DFT results

compound  symmetry  theory  volume per atom [Å3/atom]
Cd3HgTe4  Fmm2  DFT-HSE06  35.3